Computed values

compound & space group & case & method & remark & result \\
\hline
GaN in the B4 (wurtzite) structure & - & (0001) layer biaxially strained by +1% & DFT-PBEsol & the same calculation in HSE06 missed its lab check & calculated energy gap 1.8 eV \\
hydroxylated m-ZrO2(-111) at a bridging OH coverage of 4.5 nm⁻² & - & C atom (in CHO2; bonded to H and 2 O) of reacted HCOOH (split into CHO2 (on Zr) and H (on O)), adsorption density 0.75 nm⁻² & r2SCAN on r2SCAN+rVV10 geometries & other products may be lower; less sure, as electrons probably drifted into a level that the hole pulls down & q_Bader(C) with the core hole (hole charge included) 0.51 e; extra electrons in the adsorbate's Bader volumes with the core hole relative to the ground state (overestimate of charge transfer) 0.35 \\
N on O's site in amorphous In2O3 & - & at an O site originally bonded to In at 2.02 Å, In at 2.10 Å, In at 2.16 Å, Fermi level at the conduction band minimum, against ½N2 and ½O2 & HSE06 (relaxed in HSE06) & a learned potential made the glass; not checked against measurements, and a related check on crystals missed; one site in one model & formation energy in charge state +1 5.06 eV; formation energy in charge state 0 4.57 eV; formation energy in charge state -1 4.65 eV \\
lithium barium magnesium germanide Li2BaMg2Ge2 & #166 & crystal structure from r2SCAN & r2SCAN + Boltzmann transport with a constant relaxation time & this method missed its lab check on Hall coefficients for a constant mean free path; its Fermi surface is small, so slight doping could change this greatly & low-field ordinary Hall constant at 295 K for a field applied along the a direction (positive if hole-like) -131 ×10⁻¹⁰ m³/C; low-field ordinary Hall coefficient R_H at 295 K for B ∥ c 202 ×10⁻¹⁰ m³/C; direction-averaged initial slope dρ_H/dB of the ordinary Hall resistivity at 295 K (negative if electron-like) -20.3 ×10⁻¹⁰ m³/C \\
amorphous Ga-Zn mixed oxide with a molar Ga-to-Zn ratio of 2:1 & - & O atom (neighbours Ga at 1.83 Å (which has 4 O), Ga at 1.91 Å (4 O), Zn at 1.93 Å (4 O)), melt-quench model no. 2, without defects & r2SCAN ΔSCF & not checked against measurements; a learned potential made the glass & O 1s core-level shift (CLS) from the mean O binding energy in the pristine film -0.03 eV \\
a-Si3N4 with 4.3 NH2/nm² and 4.3 NH/nm² & - & surface N atom (bonded to 3 Si, and to C of the adsorbate; 1.4 Å below the adsorbate-free surface's top heavy atom) beside intact adsorbed MeCHO, adsorption density 0.86 nm⁻² & HSE06 ΔSCF on r2SCAN+rVV10 geometries & its lab check passed, but had no case like this; one small patch, and a learned potential made the glass; the surface is metastable, as it has a lower form; at best metastable, as a reacted form is lower & N 1s XPS peak position on a binding-energy scale zeroed at the adsorbate-free surface's vacuum level and calibrated with one measured line 402.73 eV; N 1s binding energy shift relative to the substrate peak 1.65 eV \\
molybdenum bromide MoBr3 & #193 & - & rev-vdW-DF2 & has imaginary modes; open d shells are described poorly without a U; only collinear orders in a small cell were searched & net magnetic moment per f.u. 0.00 μB; site magnetic moment (max.) 1.95 μB \\
clean Cu(111) & - & C atom (in C4FeO4; bonded to O and Fe; one of 2 alike) of reacted Fe(CO)5 (split into C4FeO4 (on Cu) and CO (on Cu)), adsorption density 1.14 nm⁻² & PBEsol ΔSCF on r2SCAN+rVV10 geometries & not checked against measurements; other products may be lower & core-level C 1s binding-energy shift (relative to C bonded to O and Fe in gaseous Fe(CO)5, the mean over its unlike such atoms, after adding the adsorbate-free surface's work function) -2.97 eV \\
CH3NH2* → CH3* + NH2* on Al-terminated RuAl(100) & - & - & r2SCAN+rVV10//rev-vdW-DF2 & the same calculation in rev-vdW-DF2 missed its lab check & transition-state energy referenced to the vapor-phase reactant 0.73 eV \\
body-centered cubic Nb & - & substitutional manganese dopant (Mn_Nb) & DFT-r2SCAN & the same calculation in PBEsol missed its lab check & V_rel -3.8 Å³; biaxial strain coefficient of the formation energy, (110) plane, tensile strain positive 19 meV/%; slope of defect formation energy vs. axial tensile strain, uniaxial stress in the [100] direction 12 meV/% \\
gaseous SiFClBr⁺ & - & singlet, cation of: bromochlorofluorosilyl radical & ωB97X-D3(BJ) & - & Si–F interatomic distance 1.542 Å; Si–Cl interatomic distance 1.936 Å; Si–Br interatomic distance 2.082 Å; bond angle ∠(Br–Si–Cl) 125 deg; bond angle ∠(Br–Si–F) 118 deg; bond angle ∠(Cl–Si–F) 117 deg \\
polar orthorhombic (Pca21) ZrO2 with Al on 6.25% of the cation sites and compensating vacancies on 1.56% of the O sites & - & (001) film at -3% biaxial strain, one quasi-random Zr30Al2O63 cell, lowest unconstrained path found for polarization reversal in 32 formula units & HSE06 on r2SCAN+rVV10 geometries & not checked against measurements & barrier height for polarization switching 35.5 meV per formula unit \\